Simulation summary

Calculations on SrNa6F8 (R-3) with DFT (r2SCAN) yield a V/N of 13.8 Å³/atom.